Compound  Case  Method  Remark  Adsorption energy for molecular (undissociated) adsorption, negative if favourable [eV]
OH-terminated amorphous SiO2 (4.1 OH nm⁻²)  tetrakis(tert-butoxo)hafnium adsorbed on a full inhibitor layer of (dimethylamino)trimethylsilane (bound by SiMe3(NMe2) + H* → SiC3H9* + C2H7N; 2.8 per nm²), supercell area of 1.45 nm²  optB88-vdW//r2SCAN+rVV10  not checked against measurements; one patch of a glass that a learned potential made; the slab has a lower form  -1.20